Hg(OH)F (mercury(II) hydroxide fluoride) [P2₁2₁2₁] by r2SCAN meta-GGA => maximum longitudinal piezoelectric coefficient e_33* 0.02 C m⁻², maximum longitudinal piezoelectric coefficient d_33* 1.0 pC/N, highest piezoelectric d constant for shear deformation 3.8 pC/N, absolute value of the hydrostatic piezoelectric modulus d_h 0.0 pC/N, largest longitudinal piezoelectric voltage constant 12.8 mV m/N, maximum thickness-mode electromechanical coupling coefficient k_t² 0.0 %
YAl2N3 [Cmc21] by r2SCAN meta-GGA => maximum longitudinal piezoelectric coefficient e_33* 1.65 C m⁻², maximum longitudinal piezoelectric coefficient d_33* 8.8 pC/N, highest piezoelectric d constant for shear deformation 11.7 pC/N, absolute value of the hydrostatic piezoelectric modulus d_h 0.1 pC/N, largest longitudinal piezoelectric voltage constant 53.0 mV m/N, maximum thickness-mode electromechanical coupling coefficient k_t² 6.0 %